H-loss step SiH₃Cl* → SiH₂Cl* + H* on the ScSi(010) slab (Sc/Si-terminated, bulk cell edges c < a < b) by RPBE//rev-vdW-DF2 (remark: a lower path, on which other bonds change too, may exist; it probably has a faster way to split; only an estimate, as no saddle converged) => forward activation barrier from the adsorbed reactant 0.49 eV, Ea,app (from the gas-phase reactant) -0.14 eV
initially bare Ge(100), with buckled dimers (p(2×2)), after adsorbing 12.5 N per nm², 1.28 nm² cell by r2SCAN+rVV10 (remark: a rebuilt layer, which a real surface needn't reach) => mean Bader charge before the modification, lifted surface Ge bonded to 2 N of the added atoms 0.03 e, mean Bader charge on the modified surface, lifted Ge bonded to 2 added N 0.98 e
reaction Rh(MeCp)(chd)* → Rh(MeCp)* + chd* on Rh(111) precovered with 7.6 O per nm², 1.57 nm² cell, chd: 1,3-cyclohexadiene by rev-vdW-DF2 (remark: this method missed its lab check on clean surfaces' barriers; the layer has a lower arrangement that the search missed; the search may have missed a lower arrangement of the layer; any barrier to entering the layer is left out; DFT didn't follow the whole path) => Ea,app (from the gas-phase reactant) -0.43 eV
MoSi₂ (I4/mmm), oxygen trapped by the silicon vacancy by RPBE on rescaled r2SCAN geometries (remark: not checked against measurements) => log10 of the vacancy concentration per host atom required to trap 50% of the O at 100 °C -27.5, log10 of the vacancy concentration per host atom required to trap 50% of the O at 400 °C -15.6, log10 of the vacancy concentration per host atom required to trap 50% of the O at 800 °C -10.1